{"formula": "Ce2FeNiN", "sg": "P4/mmm", "xc": "DFT-r2SCAN", "remark": "without LO-TO splitting", "highest Γ-point phonon frequency [cm^-1]": 874}
{"formula": "RuPd4IrSi3", "sg": "Amm2", "xc": "DFT-r2SCAN", "remark": "without LO-TO splitting", "highest Γ-point phonon frequency [cm^-1]": 411}
{"formula": "Sc2MnAgC", "sg": "P4/mmm", "xc": "DFT (LDA)", "remark": "not the ground state; doubtful; without LO-TO splitting", "highest Γ-point phonon frequency [cm^-1]": 787}
{"formula": "Lu3Zn4Si2", "sg": "P-62m", "xc": "DFT-HSE06", "remark": "without LO-TO splitting", "highest Γ-point phonon frequency [cm^-1]": 308}
{"formula": "Y2Hf2Rh3", "sg": "R-3m", "xc": "SevenNet-0 (machine-learned potential)", "remark": "without LO-TO splitting", "highest Γ-point phonon frequency [cm^-1]": 157}
{"formula": "Hg4S2SeTe", "sg": "P3m1", "xc": "PET-MAD-S 1.6 (machine-learned potential)", "remark": "without LO-TO splitting", "highest Γ-point phonon frequency [cm^-1]": 269}
{"formula": "YAl3O6", "sg": "R-3", "xc": "MACE-MPA-0 (machine-learned potential)", "remark": "without LO-TO splitting", "highest Γ-point phonon frequency [cm^-1]": 689}
{"formula": "Tl3GaAlSb5", "sg": "Imm2", "xc": "PET-MAD-S 1.6 (machine-learned potential)", "remark": "without LO-TO splitting", "highest Γ-point phonon frequency [cm^-1]": 308}